Relaxed structures from a DFT study of these cases:
- W on Ga's site with added H near the interface of amorphous HfO2 on amorphous InGaZnO4
- W on Ga's site near the interface of amorphous HfO2 on amorphous InGaZnO4

They can include metastable forms and reference structures, such as a clean host or a free molecule. Learned potentials proposed many of the starting structures, and made any amorphous part.

A periodic cell (Ga19HHf40In20O160WZn20, charge +3, net moment 1 μB), relaxed in r2SCAN:
261
Lattice="11 0 0 0 11 0 0 0 26.3517" pbc="T T T"
O 7.937 1.067 0.054
O 6.065 8.405 0.128
In 1.732 9.288 0.276
O 4.447 5.69 0.432
O 5.205 0.122 0.504
Ga 0.802 4.35 0.703
O 3.45 8.236 0.688
O 10.275 5.553 0.789
Zn 5.232 2.076 1.05
In 9.594 2.11 0.95
O 0.197 7.906 1.179
O 7.628 9.793 1.528
Zn 6.948 7.499 1.626
O 7.143 5.429 1.723
In 4.84 9.588 1.837
In 1.865 1.029 1.919
In 9.685 9.535 1.91
O 0.755 10.249 1.878
O 0.7 2.825 1.955
O 1.786 5.379 1.964
Zn 7.271 0.619 2.053
O 3.621 2.172 2.194
Ga 8.979 5.504 2.167
In 3.649 6.553 2.185
O 6.626 2.433 2.382
O 8.727 7.44 2.375
O 9.28 0.797 2.646
O 9.192 3.659 2.626
Ga 0.678 6.793 2.581
O 5.312 7.767 2.8
O 3.208 10.458 2.841
Zn 2.881 3.785 2.878
Zn 6.162 4.216 2.984
O 2.061 7.776 3.246
O 5.819 10.907 3.389
O 4.434 4.867 3.463
O 10.404 5.926 3.635
Ga 1.645 9.608 3.591
Zn 4.217 0.998 3.717
In 0.043 3.84 3.761
Zn 8.132 2.485 3.878
O 10.363 9.253 3.957
O 1.237 0.629 4.085
In 10.195 0.374 4.572
O 1.909 4.013 4.564
In 9.076 7.595 4.557
In 5.761 7.38 4.775
Ga 6.827 10.477 4.828
O 7.424 6.1 4.852
O 6.724 3.345 4.986
O 7.319 8.768 4.957
O 8.158 0.759 5.208
O 10.163 2.637 5.174
O 3.845 6.649 5.241
O 3.73 1.89 5.391
O 2.141 9.447 5.431
In 3.596 4.58 5.594
In 2.036 0.648 6.065
Zn 5.469 2.171 6.055
Ga 7.12 4.766 6.076
Ga 3.004 7.986 6.131
O 5.933 0.135 6.325
O 10.98 10.743 6.444
O 9.905 7.539 6.492
O 4.777 8.506 6.719
Zn 0.391 8.816 6.703
Ga 10.683 3.095 6.883
O 5.487 5.034 6.971
Ga 7.772 1.028 7.062
O 8.367 4.894 7.426
O 1.797 7.482 7.384
O 1.037 1.947 7.545
O 0.08 4.792 7.455
Ga 4.823 10.198 7.462
Ga 9.759 6.106 7.577
O 9.263 2.184 7.736
O 6.538 2.301 7.675
O 3.05 4.322 7.666
Zn 5.537 6.972 7.663
O 3.097 10.767 7.738
O 8.456 10.626 8.033
Zn 1.721 5.707 8.115
In 10.438 0.426 8.351
Ga 4.704 4.413 8.736
O 7.152 7.332 8.653
Zn 2.276 2.749 8.772
O 0.556 9.558 8.795
In 7.974 3.441 8.926
O 5.659 10.428 9.073
O 4.54 6.287 9.207
In 7.48 9.266 9.201
Ga 2.317 10.033 9.288
Zn 5.561 1.375 9.443
O 10.144 6.698 9.373
O 4.14 2.729 9.47
O 6.304 4.486 9.915
Ga 10.727 8.382 9.936
O 3.59 8.844 9.95
O 2.02 5.858 10.104
O 7.216 1.969 10.235
O 10.122 0.862 10.323
Ga 3.339 7.073 10.42
O 2.255 0.361 10.501
In 6.368 6.543 10.488
O 1.461 2.9 10.612
O 9.003 3.993 10.727
O 9.182 9.141 10.664
Ga 9.615 5.719 10.873
O 6.361 8.765 11.064
Ga 4.792 9.901 11.077
O 1.148 8.299 11.161
In 8.36 0.703 11.308
O 5.081 0.701 11.397
Zn 0.706 1.099 11.354
Ga 1.665 4.554 11.367
In 3.406 1.935 11.503
Zn 6.827 3.388 11.619
O 8.163 6.515 11.698
H 10.396 9.893 11.817
O 4.581 6.683 11.888
O 0.012 5.225 11.993
O 3.315 4.03 12.124
In 8.044 8.553 12.438
In 9.76 3.31 12.64
O 10.933 9.963 12.632
O 3.937 9.4 12.682
O 7.9 2.171 12.865
Ga 4.45 5.154 12.939
O 10.721 1.546 13.007
W 1.058 8.288 13.032
O 7.962 10.569 12.986
O 6.202 4.475 13.126
O 1.964 6.716 13.204
O 2.527 1.191 13.302
Zn 5.101 8.082 13.404
O 10.504 7.535 13.506
O 0.967 3.815 13.812
Zn 7.632 5.905 13.816
O 6.907 7.676 13.906
O 9.266 4.786 14.003
Zn 9.949 10.956 13.957
Zn 3.293 10.52 14.076
Hf 0.358 5.634 14.214
Hf 7.087 1.007 14.482
O 1.654 9.152 14.499
Hf 1.233 1.996 14.583
O 5.26 2.033 14.727
O 4.415 5.332 14.786
Hf 5.896 3.893 15.315
O 4.462 8.238 15.272
O 8.606 0.028 15.4
O 0.396 0.251 15.509
O 10.352 2.559 15.597
O 7.648 2.674 15.58
O 1.781 5.9 15.73
O 5.885 10.768 15.674
O 7.264 5.308 15.88
O 10.251 5.951 15.909
O 2.493 2.551 16.035
O 3.129 10.851 15.99
Hf 9.178 4.178 16.086
Hf 3.687 6.675 16.157
Hf 4.436 1.314 16.541
Hf 9.745 0.983 16.682
Hf 5.857 8.984 16.654
Hf 1.358 9.826 16.766
O 7.607 8.153 16.932
O 4.947 3.513 16.98
O 10.848 8.28 17.095
O 2.474 7.985 17.244
O 0.146 4.181 17.438
Hf 0.612 6.397 17.376
O 5.187 6.997 17.438
Hf 2.01 3.394 17.785
O 8.639 4.654 17.912
Hf 7.139 6.079 17.916
O 10.643 10.641 17.885
O 5.824 1.225 18.031
Hf 9.149 8.817 18.171
O 9.36 2.021 18.326
O 3.473 2.069 18.406
O 2.291 5.346 18.42
O 2.318 10.35 18.402
O 5.214 9.565 18.48
O 8.132 10.549 18.489
O 1.029 2.153 18.973
Hf 5.344 3.065 19.102
O 6.119 4.912 19.056
Hf 3.438 8.543 19.104
Hf 10.13 3.767 19.246
O 10.744 6.056 19.25
O 8.311 7.187 19.158
Hf 9.758 0.461 19.742
O 1.515 7.978 19.722
Hf 6.39 0.183 19.784
Hf 2.611 0.813 19.833
O 9.964 9.125 20.012
O 6.943 2.351 20.153
O 3.843 6.919 20.244
O 8.777 4.683 20.434
Hf 1.618 5.992 20.355
O 4.658 1.19 20.452
O 0.621 0.174 20.696
O 4.355 3.811 20.748
O 0.643 4.166 20.707
O 3.218 9.868 20.654
O 9.8 2.261 20.797
Hf 9.347 6.555 20.899
O 8.164 0.134 20.958
Hf 0.678 9.165 21.201
O 6.027 9.826 21.437
O 2.388 2.021 21.493
Hf 7.667 3.5 21.68
Hf 4.569 5.639 21.745
O 0.187 7.033 21.742
O 8.04 7.774 21.841
Hf 0.497 2.396 21.897
O 6.54 5.21 22.078
O 2.473 5.816 22.153
Hf 4.24 2.325 22.355
Hf 4.218 9.333 22.415
Hf 7.95 9.711 22.409
O 2.142 8.682 22.623
O 10.123 9.512 22.628
O 8.95 5.52 22.786
O 4.102 0.264 22.923
O 6.255 2.455 22.87
O 5.029 7.395 22.93
O 4.173 4.25 23.24
O 8.795 2.855 23.26
O 0.601 0.861 23.465
Hf 7.271 6.676 23.48
Hf 1.537 6.961 23.52
O 0.479 3.465 23.558
O 8.533 0.065 24.021
O 7.189 8.727 24.079
O 3.303 2.139 24.36
Hf 9.677 4.431 24.38
Hf 10.422 10.445 24.433
O 6.151 0.336 24.603
Hf 7.375 2.002 24.576
O 0.093 6.028 24.609
O 4.024 9.299 24.57
O 2.976 6.353 24.748
O 5.892 5.869 24.811
O 0.629 8.634 24.925
Hf 4.159 0.298 24.984
Hf 1.214 2.058 25.018
O 8.512 6.383 25.146
Hf 3.961 4.33 25.22
Hf 4.616 7.427 25.339
O 8.156 3.681 25.549
O 5.536 3.091 25.771
Hf 7.289 10.019 25.787
O 10.698 3.289 25.908
Hf 10.148 7.28 25.872
O 9.298 9.24 25.91
O 10.845 0.767 25.965
O 2.219 3.714 26.031
O 2.396 0.369 26.151
Zn 6.744 4.822 26.273

A periodic cell (Ga19HHf40In20O160WZn20, charge +1, net moment 1 μB), relaxed in r2SCAN:
261
Lattice="11 0 0 0 11 0 0 0 26.3517" pbc="T T T"
O 7.869 1.031 0.043
O 6.052 8.387 0.094
In 1.726 9.306 0.227
O 5.181 0.074 0.449
O 4.374 5.697 0.43
Ga 0.872 4.336 0.714
O 3.439 8.258 0.662
In 9.521 2.164 0.88
O 10.376 5.59 0.876
Zn 5.237 2.013 0.986
O 0.218 7.956 1.111
O 7.622 9.77 1.526
Zn 6.985 7.5 1.586
O 7.182 5.427 1.684
In 4.848 9.56 1.812
In 9.698 9.568 1.849
O 0.749 10.29 1.836
In 1.886 1.04 1.898
O 0.763 2.841 1.976
O 1.842 5.361 1.987
Zn 7.27 0.59 2.06
O 3.666 2.151 2.186
Ga 8.996 5.511 2.229
In 3.641 6.593 2.201
O 6.636 2.42 2.327
O 8.796 7.459 2.287
Ga 0.658 6.772 2.471
O 9.268 0.846 2.618
O 9.232 3.661 2.628
O 5.364 7.743 2.772
O 3.209 10.441 2.814
Zn 2.956 3.768 2.895
Zn 6.188 4.201 2.882
O 1.995 7.821 3.133
O 5.849 10.857 3.389
O 4.512 4.884 3.456
O 10.462 5.934 3.636
Ga 1.627 9.613 3.562
Zn 4.234 0.933 3.699
Zn 8.155 2.448 3.819
In 0.113 3.851 3.774
O 10.344 9.294 3.918
O 1.239 0.614 4.076
O 7.674 5.989 4.51
In 9.13 7.611 4.503
In 10.207 0.384 4.57
O 2.002 3.987 4.589
In 5.801 7.172 4.733
Ga 6.845 10.377 4.829
O 6.782 3.265 5
O 3.689 6.817 4.961
O 7.297 8.649 4.99
O 8.178 0.687 5.188
O 10.208 2.631 5.171
O 3.751 1.724 5.385
O 2.091 9.438 5.429
In 3.658 4.798 5.546
Ga 7.278 4.802 5.859
Zn 5.446 2.167 6.031
In 2.041 0.619 6.069
Ga 3.021 8.015 6.13
O 5.996 0.092 6.327
O 5.654 5.582 6.321
O 9.933 7.54 6.465
O 10.986 10.748 6.481
O 4.773 8.468 6.733
Zn 0.415 8.815 6.718
Ga 10.66 3.069 6.903
Ga 7.77 1.006 7.036
O 0.106 4.78 7.392
O 8.364 4.89 7.352
O 1.84 7.476 7.422
Ga 9.78 6.095 7.538
Ga 4.899 10.148 7.46
O 1.02 1.933 7.577
O 3.28 4.54 7.592
O 9.219 2.182 7.736
O 6.485 2.261 7.676
Zn 5.614 6.965 7.696
O 3.169 10.736 7.724
O 8.487 10.613 8.012
Zn 1.743 5.654 8.084
In 10.425 0.415 8.411
O 7.27 7.239 8.649
In 7.846 3.487 8.893
O 0.637 9.553 8.85
Zn 2.101 2.328 9.067
O 5.755 10.373 9.065
Ga 4.25 4.56 9.221
In 7.613 9.181 9.164
Zn 5.533 1.43 9.345
O 4.572 6.483 9.275
O 10.312 6.636 9.3
Ga 2.411 10.029 9.271
O 3.963 2.715 9.515
O 6.11 4.478 9.994
Ga 10.87 8.31 9.96
O 2.407 5.495 10.137
O 7.194 2.014 10.245
O 3.609 8.95 10.177
O 2.169 0.502 10.289
O 10.058 0.913 10.383
O 9.108 3.955 10.541
In 6.402 6.552 10.511
Ga 3.265 7.145 10.553
O 9.305 9.02 10.588
Ga 9.71 5.666 10.77
O 1.382 2.8 10.863
O 6.573 8.727 11.032
Ga 5.056 9.914 11.063
O 5.107 0.767 11.206
O 1.279 7.898 11.152
In 8.232 0.591 11.276
Zn 0.649 0.901 11.449
In 3.419 1.873 11.534
Ga 1.723 4.425 11.612
O 8.242 6.388 11.617
Zn 6.641 3.257 11.687
O 0.042 5.205 11.951
O 4.601 6.791 11.958
O 3.511 3.956 12.106
In 9.722 3.186 12.434
In 8.352 8.437 12.409
O 0.386 10.024 12.643
H 2.78 8.706 12.739
O 7.842 2.08 12.886
Ga 4.49 5.219 12.907
O 4.834 9.758 12.9
W 1.079 8.421 13.014
O 8.255 10.468 13.017
O 10.767 1.564 13.138
O 6.189 4.473 13.147
O 2.666 1.02 13.283
O 10.532 7.418 13.353
O 2.008 6.599 13.519
Zn 5.488 8.116 13.504
O 1.235 3.82 13.602
Zn 7.783 5.729 13.704
O 7.234 7.548 13.858
Zn 10.069 10.859 13.898
O 9.395 4.548 13.983
Zn 3.588 10.446 14.099
Hf 0.295 5.54 14.171
Hf 1.426 2.024 14.494
Hf 7.317 0.978 14.663
O 4.272 5.483 14.749
O 1.642 8.741 14.797
O 5.573 2.221 15.105
Hf 2.978 7.039 15.343
O 4.617 8.206 15.281
Hf 5.683 4.201 15.429
O 8.835 10.896 15.449
O 0.551 0.259 15.452
O 8.331 2.377 15.722
O 7.346 5.188 15.659
O 5.984 10.8 15.729
O 2.829 2.569 15.868
O 0.02 2.773 15.896
O 1.669 5.529 15.902
O 10.222 5.983 15.883
O 3.233 10.72 15.966
Hf 9.166 4.255 16.214
Hf 4.452 1.219 16.567
Hf 9.925 1.157 16.581
Hf 5.789 8.998 16.771
Hf 1.222 9.754 16.755
O 7.463 8.015 16.942
O 2.33 7.838 17.135
O 10.743 8.244 17.149
O 5.378 4.282 17.347
Hf 1.742 3.371 17.488
Hf 0.557 6.401 17.479
O 10.851 4.324 17.655
O 10.485 10.619 17.808
O 5.018 7.374 17.867
O 5.817 1.46 18.033
O 8.281 4.622 17.964
Hf 6.721 6.095 18.165
Hf 8.989 8.736 18.16
O 9.287 1.972 18.306
O 3.44 2.282 18.272
O 2.242 10.294 18.323
O 5.063 9.911 18.481
O 7.933 10.402 18.545
O 2.082 5.148 18.578
O 0.992 2.004 18.667
Hf 3.503 8.491 19.024
Hf 5.194 3.204 19.165
O 8.088 7.177 19.22
Hf 9.812 3.756 19.321
O 10.555 6.131 19.318
Hf 9.654 0.399 19.657
Hf 2.527 0.848 19.702
O 5.813 5.29 19.707
O 1.623 7.779 19.683
Hf 6.292 0.247 19.751
O 9.951 9.001 19.96
O 6.819 2.483 20.161
O 4.533 1.262 20.366
Hf 1.36 5.771 20.399
O 8.603 4.752 20.534
O 0.509 0.171 20.608
O 4.238 7.585 20.643
O 2.977 9.921 20.598
O 0.389 4.042 20.734
O 9.676 2.184 20.768
O 4.146 3.819 20.793
O 8.084 0.166 20.919
Hf 9.233 6.649 20.939
Hf 0.758 9.127 21.06
O 2.249 2.007 21.388
O 5.966 9.907 21.422
Hf 4.657 5.71 21.6
Hf 7.51 3.518 21.747
O 0.136 7.022 21.751
Hf 0.36 2.234 21.888
O 7.896 7.815 21.857
O 2.532 5.931 21.994
Hf 4.107 2.325 22.328
O 6.501 5.19 22.282
Hf 4.163 9.215 22.252
Hf 7.884 9.766 22.391
O 2.066 8.682 22.594
O 10.069 9.547 22.555
O 4.011 0.21 22.829
O 6.138 2.403 22.87
O 8.946 5.628 22.857
O 5.076 7.372 23.078
O 4.137 4.282 23.21
O 8.689 2.891 23.267
O 0.598 0.806 23.445
O 0.391 3.393 23.523
Hf 1.516 6.963 23.471
Hf 7.236 6.71 23.563
O 8.506 0.099 23.998
O 7.244 8.748 24.106
O 3.252 2.106 24.289
Hf 9.677 4.41 24.36
Hf 10.384 10.409 24.374
O 6.11 0.287 24.547
O 3.949 9.25 24.498
Hf 7.288 1.982 24.586
O 0.078 6.012 24.598
O 2.939 6.331 24.703
Hf 4.112 0.226 24.862
O 5.881 5.822 24.878
O 0.602 8.613 24.876
Hf 1.193 2.05 25.003
Hf 3.997 4.336 25.18
O 8.475 6.326 25.259
Hf 4.572 7.406 25.317
O 8.235 3.584 25.632
O 5.565 3.044 25.71
Hf 7.257 10.011 25.782
O 10.779 0.795 25.909
O 10.741 3.334 25.92
Hf 10.141 7.263 25.873
O 9.29 9.239 25.897
O 2.254 3.678 26.003
O 2.37 0.377 26.1
Zn 6.855 4.828 26.239

A periodic cell (Ga19HHf40In20O160WZn20), relaxed in r2SCAN:
261
Lattice="11 0 0 0 11 0 0 0 26.3517" pbc="T T T"
O 7.88 1.052 0.053
O 6.06 8.389 0.094
In 1.732 9.306 0.23
O 4.384 5.705 0.426
O 5.183 0.081 0.452
Ga 0.864 4.336 0.711
O 3.45 8.265 0.657
In 9.547 2.15 0.905
O 10.363 5.583 0.865
Zn 5.246 2.02 1.001
O 0.22 7.95 1.11
O 7.618 9.78 1.522
Zn 6.987 7.508 1.596
O 7.184 5.427 1.695
In 4.848 9.571 1.822
O 0.756 10.285 1.835
In 1.883 1.038 1.909
In 9.697 9.576 1.855
O 0.744 2.838 1.974
O 1.845 5.364 1.97
Zn 7.285 0.601 2.078
O 3.658 2.153 2.183
Ga 8.999 5.509 2.231
In 3.648 6.597 2.204
O 8.799 7.463 2.285
O 6.628 2.422 2.365
Ga 0.662 6.768 2.47
O 9.291 0.806 2.607
O 9.22 3.65 2.653
O 5.365 7.751 2.778
O 3.204 10.445 2.833
Zn 2.953 3.772 2.89
Zn 6.208 4.217 2.93
O 1.998 7.826 3.115
O 5.844 10.865 3.386
O 4.508 4.884 3.454
O 10.461 5.927 3.624
Ga 1.613 9.61 3.571
Zn 4.236 0.945 3.712
In 0.106 3.842 3.794
Zn 8.125 2.476 3.877
O 10.347 9.295 3.921
O 1.217 0.621 4.077
O 7.672 6.009 4.527
In 9.127 7.616 4.507
In 10.183 0.379 4.594
O 2 4.013 4.574
In 5.792 7.225 4.761
Ga 6.83 10.408 4.846
O 3.676 6.826 4.94
O 6.738 3.333 5.031
O 7.306 8.685 4.957
O 8.144 0.751 5.166
O 10.199 2.626 5.193
O 3.734 1.755 5.377
O 2.041 9.419 5.432
In 3.675 4.814 5.533
Ga 7.262 4.856 5.909
In 2.005 0.651 6.067
Zn 5.408 2.194 6.089
Ga 3.001 8.009 6.127
O 5.959 0.126 6.319
O 5.665 5.688 6.354
O 9.954 7.514 6.445
O 10.968 10.767 6.504
O 4.76 8.513 6.673
Zn 0.394 8.82 6.729
Ga 10.65 3.043 6.939
Ga 7.745 1.026 7.051
O 0.113 4.766 7.348
O 8.329 4.955 7.421
O 1.834 7.424 7.409
Ga 9.81 6.088 7.543
Ga 4.856 10.177 7.451
O 1.013 1.933 7.603
O 3.313 4.439 7.55
O 6.48 2.282 7.699
Zn 5.677 7.101 7.731
O 3.107 10.749 7.668
O 9.191 2.207 7.779
O 8.451 10.56 7.889
Zn 1.778 5.582 8.044
In 10.334 0.38 8.457
O 7.216 7.523 8.788
O 0.587 9.493 8.849
In 7.82 3.51 8.955
Zn 2.097 2.288 9.103
O 5.591 10.447 9.09
Ga 4.278 4.547 9.192
O 4.538 6.467 9.171
Ga 2.351 10.029 9.207
O 10.304 6.582 9.309
Zn 5.503 1.397 9.441
In 7.571 9.446 9.466
O 3.973 2.692 9.57
O 6.113 4.565 9.954
Ga 10.95 8.194 9.99
O 3.562 8.872 9.951
O 2.424 5.391 10.065
O 2.171 0.468 10.292
O 7.057 2.142 10.337
O 9.998 0.897 10.43
Ga 3.245 7.083 10.449
In 6.36 6.626 10.531
O 9.142 3.961 10.601
Ga 9.668 5.694 10.838
O 9.488 8.896 10.814
O 1.357 2.763 10.886
Ga 4.785 9.835 11.087
O 1.429 7.826 11.175
In 8.039 0.522 11.259
O 6.317 8.712 11.295
O 5.063 0.626 11.435
Zn 0.613 0.867 11.466
In 3.408 1.849 11.573
Ga 1.686 4.405 11.597
O 8.186 6.405 11.665
Zn 6.575 3.336 11.752
O 4.553 6.675 11.846
O 0.131 5.431 11.917
H 10.483 9.676 11.869
O 3.457 3.917 12.173
In 9.632 3.127 12.491
O 0.203 9.942 12.52
In 8.402 8.444 12.617
O 3.859 9.272 12.69
O 7.79 2.089 12.908
Ga 4.35 5.247 12.977
W 1.214 8.188 13.059
O 10.738 1.55 13.194
O 6.108 4.513 13.179
O 8.177 10.512 13.169
O 2.594 1.023 13.302
Zn 5.347 8.148 13.284
O 10.385 7.642 13.391
O 2.344 6.543 13.498
O 1.152 3.893 13.566
Zn 7.725 5.778 13.686
O 9.409 4.634 13.928
O 7.053 7.572 13.878
Zn 10.092 10.798 13.95
Hf 0.315 5.75 14.076
Zn 3.365 10.394 14.117
Hf 1.39 2.124 14.456
Hf 7.374 0.944 14.67
O 1.751 8.74 14.756
O 4.322 5.452 14.853
O 5.604 2.203 15.094
O 4.651 8.277 15.206
Hf 5.763 4.173 15.409
Hf 3.109 7.027 15.428
O 0.577 0.26 15.461
O 8.861 10.88 15.557
O 8.406 2.404 15.689
O 7.394 5.215 15.653
O 5.987 10.796 15.699
O 10.243 6.047 15.848
O 2.837 2.577 15.85
O 0.064 2.786 15.926
O 1.675 5.597 15.883
O 3.247 10.713 16
Hf 9.231 4.299 16.152
Hf 4.464 1.228 16.535
Hf 9.963 1.173 16.6
Hf 5.813 8.99 16.712
Hf 1.249 9.782 16.768
O 7.49 8.021 16.939
O 10.761 8.281 17.139
O 2.351 7.884 17.156
O 5.451 4.26 17.34
Hf 0.57 6.429 17.438
Hf 1.761 3.387 17.468
O 10.876 4.364 17.631
O 4.997 7.34 17.758
O 10.524 10.645 17.849
O 8.332 4.644 17.926
O 5.818 1.44 18.025
Hf 6.752 6.086 18.121
Hf 9.008 8.756 18.156
O 9.3 1.985 18.32
O 3.457 2.299 18.262
O 2.261 10.322 18.341
O 5.111 9.87 18.473
O 2.106 5.17 18.558
O 7.962 10.419 18.566
O 1.008 2.044 18.678
Hf 3.527 8.508 19.004
Hf 5.218 3.208 19.149
O 8.1 7.186 19.205
Hf 9.831 3.783 19.291
O 10.576 6.151 19.305
Hf 6.303 0.239 19.739
Hf 9.661 0.425 19.67
Hf 2.542 0.876 19.701
O 5.828 5.307 19.676
O 1.643 7.805 19.691
O 9.963 8.984 19.97
O 6.837 2.491 20.152
O 4.547 1.266 20.362
Hf 1.377 5.792 20.372
O 8.613 4.769 20.508
O 0.518 0.189 20.615
O 4.265 7.587 20.613
O 3 9.934 20.599
O 0.404 4.065 20.725
O 9.678 2.219 20.775
O 4.173 3.824 20.783
O 8.09 0.181 20.934
Hf 9.248 6.667 20.915
Hf 0.774 9.139 21.054
O 2.264 2.024 21.397
O 5.979 9.908 21.418
Hf 4.678 5.717 21.575
Hf 7.551 3.519 21.734
O 0.148 7.032 21.748
Hf 0.371 2.267 21.886
O 7.914 7.822 21.857
O 2.55 5.941 21.976
Hf 4.177 9.226 22.244
Hf 4.129 2.336 22.323
O 6.518 5.189 22.263
Hf 7.897 9.772 22.394
O 2.079 8.689 22.594
O 10.073 9.558 22.559
O 4.028 0.22 22.829
O 8.954 5.617 22.841
O 6.164 2.418 22.867
O 5.087 7.375 23.061
O 4.15 4.287 23.203
O 8.717 2.886 23.269
O 0.597 0.823 23.443
O 0.41 3.413 23.525
Hf 7.244 6.711 23.549
Hf 1.528 6.963 23.453
O 8.51 0.105 24.009
O 7.242 8.755 24.104
O 3.263 2.116 24.29
Hf 9.678 4.426 24.361
Hf 10.393 10.418 24.376
O 3.968 9.258 24.491
O 6.117 0.307 24.556
Hf 7.306 1.996 24.587
O 0.09 6.022 24.595
O 2.95 6.336 24.694
Hf 4.12 0.234 24.864
O 5.889 5.83 24.872
O 0.608 8.625 24.875
Hf 1.199 2.055 25.001
Hf 3.995 4.343 25.172
O 8.488 6.341 25.237
Hf 4.584 7.414 25.311
O 8.219 3.615 25.613
O 5.562 3.058 25.725
Hf 7.261 10.02 25.785
O 10.795 0.793 25.915
O 10.732 3.326 25.918
Hf 10.148 7.273 25.867
O 9.295 9.247 25.899
O 2.25 3.688 25.997
O 2.378 0.379 26.098
Zn 6.828 4.827 26.255
